Simulation summary

## Ca6Ti3Ta5N14 (P2/m), wavelength: 555, thickness: 200
r²SCAN, for the best-conducting or the mean polarisation results
lowest plasmon energy for the most conductive or the average polarisation: 1.94 eV

## hexagonal Zr3C2Cl2 (P63mc, no. 186)
r²SCAN, for the best-conducting or the mean polarisation results
remark: above a zero of ε1 at 1.78 eV that is too damped to count
lowest plasmon energy for the most conductive or the average polarisation: 11.85 eV

## orthorhombic In6Ga (Pbcm, no. 57)
r²SCAN, for the best-conducting or the mean polarisation results
lowest plasmon energy for the most conductive or the average polarisation: 11.29 eV

## orthorhombic Li3CaMgGe4 (Amm2, no. 38)
r²SCAN, for the best-conducting or the mean polarisation results
lowest plasmon energy for the most conductive or the average polarisation: 13.61 eV

## trigonal LiMg3Pd2AgSn3 (P3m1, no. 156)
r²SCAN+rVV10, for the best-conducting or the mean polarisation results
lowest plasmon energy for the most conductive or the average polarisation: 2.25 eV

## C54-TiSi2
r²SCAN, for the best-conducting or the mean polarisation results
remark: above a zero of ε1 at 1.10 eV that is too damped to count
lowest plasmon energy for the most conductive or the average polarisation: 19.51 eV

## GaBi (Pbcm)
r²SCAN+rVV10, for the best-conducting or the mean polarisation results
lowest plasmon energy for the most conductive or the average polarisation: 13.73 eV

## monoclinic Y2HfN3 (C2/m, no. 12)
r²SCAN, for the best-conducting or the mean polarisation results
lowest plasmon energy for the most conductive or the average polarisation: 2.10 eV

## trigonal Cu5Te4 (P3m1, no. 156), wavelength: 633, thickness: 10
r²SCAN, for the best-conducting or the mean polarisation results
remark: above a zero of ε1 at 1.44 eV that is too damped to count
lowest plasmon energy for the most conductive or the average polarisation: 15.34 eV

## cubic Mg4PdAu3 (Im-3m, no. 229)
r²SCAN, for the best-conducting or the mean polarisation results
remark: above a zero of ε1 at 5.23 eV that is too damped to count
lowest plasmon energy for the most conductive or the average polarisation: 13.42 eV

## tetragonal Nb4N5 (I4/m, no. 87)
r²SCAN, for the best-conducting or the mean polarisation results
remark: above a zero of ε1 at 2.67 eV that is too damped to count
lowest plasmon energy for the most conductive or the average polarisation: 15.49 eV

## 1T-TiSe2 (P-3m1, no. 164), wavelength: 700, thickness: 10
r²SCAN+D4, for the best-conducting or the mean polarisation results
remark: above a zero of ε1 at 0.35 eV that is too damped to count
lowest plasmon energy for the most conductive or the average polarisation: 6.97 eV

## cubic Hf4C3N (Pm-3m, no. 221)
r²SCAN, for the best-conducting or the mean polarisation results
remark: above a zero of ε1 at 1.52 eV that is too damped to count
lowest plasmon energy for the most conductive or the average polarisation: 21.79 eV

## rhombohedral CuZnS2 (R3m, no. 160)
r²SCAN, for the best-conducting or the mean polarisation results
lowest plasmon energy for the most conductive or the average polarisation: 1.22 eV

## orthorhombic LiCuSi (Pnma, no. 62), wavelength: 532, thickness: 10
PBEsol, for the best-conducting or the mean polarisation results
lowest plasmon energy for the most conductive or the average polarisation: 3.11 eV

## cubic MgScTi6N8 (Fm-3m, no. 225)
r²SCAN, for the best-conducting or the mean polarisation results
remark: above a zero of ε1 at 2.04 eV that is too damped to count
lowest plasmon energy for the most conductive or the average polarisation: 12.10 eV

## orthorhombic Na3SnBi2 (Fmmm, no. 69)
r²SCAN+rVV10, for the best-conducting or the mean polarisation results
remark: above a zero of ε1 at 0.40 eV that is too damped to count
lowest plasmon energy for the most conductive or the average polarisation: 11.28 eV

## cubic Cs3KGe (I-43m, no. 217), wavelength: 555, thickness: 200
r²SCAN, for the best-conducting or the mean polarisation results
remark: above a zero of ε1 at 1.74 eV that is too damped to count
lowest plasmon energy for the most conductive or the average polarisation: 3.61 eV

## monoclinic Mo2O3N (P21, no. 4)
r²SCAN, for the best-conducting or the mean polarisation results
remark: above a zero of ε1 at 0.85 eV that is too damped to count
lowest plasmon energy for the most conductive or the average polarisation: 11.48 eV

## trigonal BSb3N (P321, no. 150), wavelength: 633, thickness: 10
r²SCAN, for the best-conducting or the mean polarisation results
remark: above a zero of ε1 at 5.17 eV that is too damped to count
lowest plasmon energy for the most conductive or the average polarisation: 12.03 eV

## hexagonal SnTaS2 (P63/mmc, no. 194)
r²SCAN+rVV10, for the best-conducting or the mean polarisation results
remark: above a zero of ε1 at 2.46 eV that is too damped to count
lowest plasmon energy for the most conductive or the average polarisation: 19.98 eV

## NaLi2Ga (Fm-3m)
r²SCAN, for the best-conducting or the mean polarisation results
remark: above a zero of ε1 at 2.30 eV that is too damped to count
lowest plasmon energy for the most conductive or the average polarisation: 10.45 eV

## tetragonal ZnGa (I41md, no. 109)
r²SCAN, for the best-conducting or the mean polarisation results
remark: above a zero of ε1 at 1.06 eV that is too damped to count
lowest plasmon energy for the most conductive or the average polarisation: 13.62 eV

## rhombohedral Li2Zr3N4 (R-3m, no. 166)
r²SCAN, for the best-conducting or the mean polarisation results
lowest plasmon energy for the most conductive or the average polarisation: 2.31 eV

## YW2O6 (Pmc21)
r²SCAN, for the best-conducting or the mean polarisation results
remark: above a zero of ε1 at 0.86 eV that is too damped to count
lowest plasmon energy for the most conductive or the average polarisation: 2.84 eV

## Er7Ga2Si6 (Immm), wavelength: 633, thickness: 10
r²SCAN+rVV10, for the best-conducting or the mean polarisation results
remark: above a zero of ε1 at 1.39 eV that is too damped to count
lowest plasmon energy for the most conductive or the average polarisation: 15.44 eV

## 1T-RhTe2 (P-3m1, no. 164)
r²SCAN, for the best-conducting or the mean polarisation results
remark: above a zero of ε1 at 5.53 eV that is too damped to count
lowest plasmon energy for the most conductive or the average polarisation: 19.15 eV

## hexagonal Pt2Si
r²SCAN, for the best-conducting or the mean polarisation results
remark: above a zero of ε1 at 1.05 eV that is too damped to count
lowest plasmon energy for the most conductive or the average polarisation: 15.87 eV

## orthorhombic Li2InAl (Pmma, no. 51)
r²SCAN, for the best-conducting or the mean polarisation results
remark: above a zero of ε1 at 0.45 eV that is too damped to count
lowest plasmon energy for the most conductive or the average polarisation: 12.35 eV

## trigonal Li6Zn5Mo11N22 (P3m1, no. 156)
r²SCAN+rVV10, for the best-conducting or the mean polarisation results
lowest plasmon energy for the most conductive or the average polarisation: 1.00 eV

## orthorhombic Pr2SnSb4 (Immm, no. 71)
r²SCAN, for the best-conducting or the mean polarisation results
remark: above a zero of ε1 at 1.80 eV that is too damped to count
lowest plasmon energy for the most conductive or the average polarisation: 14.72 eV

## monoclinic Mg4Ti2Ta3N9 (C2/m, no. 12)
r²SCAN, for the best-conducting or the mean polarisation results
lowest plasmon energy for the most conductive or the average polarisation: 2.06 eV